Simulation summary

Ti4GaSiC2 (P-6m2); GGA-PBEsol; bulk modulus 163 GPa
Al5N2As2Sb (R3m); r²SCAN; volume 18.4 Å³ per atom